Calculated properties

MgTaAu6 (space group P4/mmm) by r²SCAN -> bulk modulus B0 144 GPa
tetragonal Ir₂FeHf (space group P4/mmm) by MACE-MPA-0 (machine-learned potential) -> bulk modulus B0 212 GPa
orthorhombic PbPdS (space group Pca2₁) by PET-OMat-S (machine-learned potential) -> bulk modulus B0 79 GPa
trigonal RhLiSe₂ (space group P3̄m1), at 4 gigapascals by r²SCAN -> bulk modulus B0 81 GPa
monoclinic Mg₄ZnSe₂Te₃ (space group C2/m) by PET-OMat-S (machine-learned potential) -> bulk modulus B0 32 GPa
cubic HgAgCr₄Se₈ (space group F4̄3m) by PET-OMat-S (machine-learned potential) -> bulk modulus B0 63 GPa
BaZrPI (space group R3m) by MACE-MPA-0 (machine-learned potential) -> bulk modulus B0 34 GPa
monoclinic YS₂ (space group P2₁/c) by PBEsol -> bulk modulus B0 90 GPa
Ba2Pd2Ag (space group C2/c), on the lattice of Sr2Pd2Ag by r²SCAN -> bulk modulus B0 71 GPa
tetragonal NiPt₄Fe₄Mn (space group P4mm) by PET-OMat-S (machine-learned potential) -> bulk modulus B0 185 GPa
tetragonal Sn₂Ru (space group I4/mcm) by HSE06 -> bulk modulus B0 141 GPa
B2 PuS by SevenNet-0 (machine-learned potential) -> bulk modulus B0 94 GPa; vs measured: PuS (Fm-3m): bulk modulus 119 GPa